First-principles data

Sn$_{4}$Pd$_{3}$NiCa$_{2}$ [P-4m2, #115]; r2SCAN; interband ε$_{2}$ at 0.5 eV: 50; interband ε$_{2}$ at 0.75 eV: 58; interband ε$_{2}$ at 1 eV: 32; interband ε$_{2}$ at 1.25 eV: 25; interband ε$_{2}$ at 1.5 eV: 18; interband ε$_{2}$ at 2 eV: 9.6
SrGe$_{2}$VO$_{7}$ [C2, #5]; r²SCAN+U; electron effective mass perpendicular to the ab plane: 5.1 m_0; electron effective mass along a: 15 m_0; effective mass of electrons along the crystallographic b axis: 18 m_0
CuSi [Pnma, #62]; r2SCAN; interband ε$_{2}$ at 3 eV: 25; interband ε$_{2}$ at 5 eV: 7.9
Y$_{2}$TeSe [P6$_{3}$/mmc, #194]; HSE06; calculated bandgap energy: 0.0 eV
InAuPtTe$_{3}$ [Cmcm, #63]; r²SCAN+rVV10; ε′(633 nm): -7.9; optical dielectric constant (imaginary part, 633 nm): 22
Pd$_{8}$Mg$_{2}$Sb [C2/m, #12]; r2SCAN; volume per atom: 16 Å3/atom
In$_{2}$Au$_{2}$Se$_{3}$S [C2, #5]; r²SCAN+rVV10; number of 5d electrons per gold atom in filled states: 9.6; occupied Au 5d band center relative to the valence band maximum: -2.97 eV; number of 5s electrons per indium atom in filled states: 1.0; occupied In 5s band center relative to the valence band maximum: -5.87 eV; number of 5p electrons per indium atom in filled states: 1.6; number of 4p electrons per selenium atom in filled states: 4.5
Ca2Rh2Sn [C2/c]; r2SCAN; V$_{zz}$ at the Ca nucleus: 3.01 ×10²¹ V/m²; EFG asymmetry parameter η at the Ca site: 0.83; abs(C$_{Q}$) for Ca: 2.97 MHz; Ca NQR frequency ν$_{NQR}$ (highest line): 0.589 MHz; V$_{zz}$ at the Rh nucleus: -4.69 ×10²¹ V/m²; EFG asymmetry parameter η at the Rh site: 0.16
FrPH [P1, #1]; r²SCAN+rVV10; volume per atom: 33 Å3/atom
Zn$_{4}$Pt [I4/m, #87]; r2SCAN; d$_{NN}$(Zn–Zn): 2.67 Å; nearest-neighbour Pt–Zn distance: 2.69 Å
Zr5In4Ga [P4/mmm]; r2SCAN; product of resistivity and electron mean free path along the least favourable axis: 54.6 ×10⁻¹⁶ Ω m²
Ca3Ru4Ge4 [I-43m]; r2SCAN; ratio of absorption cross-section to particle volume for a small sphere suspended in water at wavelengths of 400 to 700 nm: 19 μm²/μm³; ratio of absorption cross-section to particle volume for a small sphere suspended in water at wavelengths of 700 to 1350 nm: 7.1 μm²/μm³
RhFeCuO$_{4}$ [P4$_{1}$22, #91]; r²SCAN+U; V$_{zz}$ at the Rh nucleus: -2.31 ×10²¹ V/m²; EFG asymmetry parameter η at the Rh site: 0.49
VHfSr$_{2}$O$_{6}$ [C2/m, #12]; r²SCAN+U; nearest-neighbour V–O distance: 1.87 Å; nearest-neighbour Hf–O distance: 2.06 Å; nearest-neighbour Sr–O distance: 2.61 Å
Zr$_{3}$Hf$_{2}$ScN$_{6}$ [C2/m, #12]; r2SCAN; elastic stiffness constant C$_{11}$: 474 GPa; elastic stiffness constant C$_{12}$: 141 GPa; elastic stiffness constant C$_{13}$: 168 GPa; elastic stiffness constant C$_{22}$: 475 GPa; elastic stiffness constant C$_{23}$: 170 GPa; elastic stiffness constant C$_{33}$: 438 GPa
Ca$_{4}$AsTe$_{2}$Cl [P2/m, #10]; r2SCAN; r2SCAN band gap before spin-orbit correction: 1.29 eV
Sn$_{2}$Zn$_{2}$ScY [P6$_{3}$/mmc, #194]; r2SCAN; number of 5s electrons per tin atom in filled states: 1.5; Sn 5s-band center vs. E$_{F}$ (occupied states): -8.07 eV; number of 5p electrons per tin atom in filled states: 3.6; Sn 5p-band center vs. E$_{F}$ (occupied states): -2.78 eV
rhombohedral Ce$_{3}$Li$_{3}$MnSe$_{8}$ [R$\bar{3}$m]; r2SCAN; V$_{zz}$ at the Li nucleus: 0.03 ×10²¹ V/m²; V$_{zz}$ at the Mn nucleus: -0.45 ×10²¹ V/m²; EFG asymmetry parameter η at the Mn site: 0.00; abs(C$_{Q}$) for Mn: 3.61 MHz; Mn NQR frequency ν$_{NQR}$ (highest line): 1.08 MHz
PbRb$_{2}$I$_{2}$F$_{2}$ [I4/mmm, #139]; r²SCAN+rVV10; average electron effective mass: 0.82 m_0
MnK$_{2}$Cl$_{6}$ [Fm-3m, #225]; r²SCAN+U; average electron effective mass: 1.30 m_0
Au$_{3}$CsTe$_{2}$ [P-3m1, #164]; r²SCAN+rVV10; volume per atom: 33 Å3/atom
orthorhombic FeDyO$_{3}$; r²SCAN+U; highest spin magnetic moment μ$_{spin}$ in any atom-centred sphere with 4f moments left out: 3.93 μB; mean spin-splitting energy over the uppermost 1 eV of the occupied bands: 0.018 eV; splitting between spin-up and spin-down bands averaged over the bottom 1 eV of empty states: 0.006 eV; ΔE (lowest non-altermagnetic order minus lowest altermagnetic order): 28 meV per magnetic atom
Bi$_{2}$Gd$_{2}$Cs$_{2}$S [I4/mmm, #139]; r²SCAN+rVV10; spectral reflectance R(λ) at 450 nm: 31 %; spectral reflectance R(λ) at 550 nm: 35 %; spectral reflectance R(λ) at 633 nm: 29 %; spectral reflectance R(λ) at 650 nm: 29 %
SrPtZnSi2 [I-4m2]; r2SCAN; bulk modulus K: 101 GPa
U$_{2}$PaLi$_{3}$Se$_{6}$ [C2/m, #12]; r2SCAN; magnetization M: 0.0 μ_B/atom
K$_{3}$LaP$_{2}$O$_{8}$ [P2$_{1}$/m, #11]; r²SCAN shifted to the HSE06 gap; lowest photon energy with direct absorption coefficient α$_{dir}$ ≥ 1 μm⁻¹: 6.89 eV; calculated offset of the absorption onset above the band gap: 0.06 eV; lowest photon energy with direct absorption coefficient α$_{dir}$ ≥ 10 μm⁻¹: 7.10 eV; α$_{direct}$ at λ = 589 nm: 0.00 per μm; ideal solar cell efficiency for a 0.5 μm thick absorber with direct absorption only: 0.0 %
La$_{2}$SiN$_{3}$ [Cmce, #64]; r2SCAN; λ at the reflectance dip: 610 nm; reflectivity at the dip wavelength: 9 %
Ruddlesden–Popper Ru$_{2}$Sr$_{3}$O$_{7}$ [Ccce, #68]; HSE06; m$_{h}$* (DOS): 3.3 m_0; VB effective density of states at 300 K: 1.5e+20 per cm³
C$_{40}$H$_{34}$N$_{4}$ [P-1, #2]; r²SCAN+rVV10; VB1–VB2 splitting: 0.48 eV
Ir$_{2}$Eu$_{3}$H$_{12}$ [P-3m1, #164]; r2SCAN; calculated bandgap energy: 0.2 eV
RhCoHf$_{2}$ [Fm-3m, #225]; r2SCAN; N(E$_{F}$) with SOC: 0.47 per eV per atom; atomisation energy per atom including spin-orbit effects: 6.11 eV atom⁻¹
Ir2Sn3 [C2/c]; r2SCAN; plasma energy: 2.65 eV; root mean square (RMS) electron velocity on the Fermi surface: 4.12 ×10⁵ m/s; interconnect figure of merit ρλ: 32.3 ×10⁻¹⁶ Ω m²; lowest plasma frequency ω$_{p}$: 2.42 eV; Drude plasma energy (maximum over directions): 2.94 eV; ρλ product along the best axis: 27.0 ×10⁻¹⁶ Ω m²